Computed values

A slab model of the (001) surface of InAg5Au6 (~12 Å slab cut parallel to the {110} planes of the tetragonal parent structure) was studied in SG4, where its E_vac − EF equals 4.49 eV.
Within r2SCAN meta-GGA, a 2D form of ordered MoS0.6Se1.4 (#8) (layer count 2) is found to have a conduction-band effective mass of 0.50 mₑ.
Within HSE06 hybrid DFT, GeSe2 (#152) is found to have a theoretical electronic band gap of 2.16 eV. Experiment gives GeSe2 (amorphous) an optical gap of 2.2 eV (optical absorption).
Pt_{Co} in L12 Co3V (1/24 substitution) was studied in r2SCAN meta-GGA, where its unit cell dimension a equals 3.496 Å, its average of the 12 shortest interatomic distances from the doping site equals 2.529 Å and its volume change per atom equals 1.786 %.
Within DFT (PBEsol), Ge substituting for C (next to 3 Ta and 3 V) in Ta3V2C5 (C2/m) (1 in 15) is found to have a substitutional energy of 2.63 eV.
Within PET-OMat-S (machine-learned potential), Cr2W8Nb3TiTa2 (#6) is found to have a bulk modulus B of 234 GPa.
Within vdW-DF-C09, the (0001) surface of NiRh4Si2 (#166) (film thickness 13.1 Å) is found to have an E_vac − EF of 4.31 eV.
Within r2SCAN+SOC, Pd7MgSb2As2 (#12) is found to have a density of states N(E) averaged over approximately EF ± 0.4 eV of 0.427 states/eV per atom.
ZnPd2Fe (#123) was studied in DFT (PBEsol), where its bulk modulus B equals 181 GPa.
Neutral v_{C} (site 2 of 6) in TiSi2C3 (#8) (pure-element reservoirs, 48-atom supercell) was studied in BEEF-vdW (remark: doubtful: it includes the strain energy of another functional's geometry), where its E_f equals 2.56 eV.
Neutral Tl_{Fr} in TlNaFr2Cl6 (#225) (pure-element reservoirs, 40-atom supercell) was studied in PET-MAD-S 1.6 (machine-learned potential), where its E_f equals 2.67 eV.
Neutral v_{Co} (next to 8 Co, 2 Nb, 1 Ta and 1 W) in Co12W2NbTa (#156) (supercell size: 48 atoms) was studied in SOGGA, where its density of states N(E) averaged over approximately EF ± 0.4 eV equals 0.965 states/eV per atom, its spin polarization near EF equals -6.99 %, its total spin magnetic moment of the cell equals 5.687 Bohr magnetons and its largest on-site spin moment equals 0.481 Bohr magnetons.
ScK3H4F2 (#2) was studied in GW (G0W0 from r2SCAN), where its theoretical electronic band gap equals 6.44 eV.
Pd_{Pt} in PtTa (#129) (1/16 substitution) was studied in PET-OMat-S (machine-learned potential), where its substitutional energy equals 0.45 eV.
The (101) surface of AlIr4 (#87) (film thickness 9.7 Å) was studied in optPBE-vdW, where its E_vac − EF equals 5.12 eV.
Within HISS, the (10-10) surface of InAuSc (#194) (film thickness 12.4 Å) (remark: doubtful: it includes the strain energy of another functional's geometry) is found to have a surface energy of 1.36 J/m².
Within r2SCAN meta-GGA, a slab model of the (110) surface of AlAuTa2 (with a thickness of about 8 Å) is found to have an E_vac − EF of 4.53 eV.
VMoFe2 (P4/mmm) was studied in DFT (PBEsol), where its volume equals 12.0 Å³/atom.
The (001) surface of Ag2PO4 (Fddd) (5.9 Å film) was studied in HSE06 hybrid DFT, where its theoretical electronic band gap equals 0.00 eV.
Within DFT (PBEsol), As_{S} (site 1 of 5) in Zn5CdS5Se (#8) (1/15 substitution) is found to have a substitutional energy of 2.44 eV.
ReTe2 (#205) was studied in PET-OMat-S (machine-learned potential), where its volume equals 23.5 Å³/atom.
Within HSE06 hybrid DFT, the (001) surface of W2Ti (#139) (film thickness 9.5 Å) (remark: doubtful: it includes the strain energy of another functional's geometry) is found to have a surface energy of 4.81 J/m².
The (100) surface of FePd8 (I4/mmm) (8.2 Å film) was studied in MEAM (force field), where its surface energy equals 1.81 J/m².
W5Ge4Si6 (I4mm) was studied in PET-OMat-S (machine-learned potential), where its shear modulus (VRH average) equals 142.8 GPa, its polycrystalline Young's modulus (Hill) equals 344.0 GPa, its C11 equals 332.6 GPa, its C12 equals 136.2 GPa, its C13 equals 96.05 GPa and its C33 equals 427.4 GPa.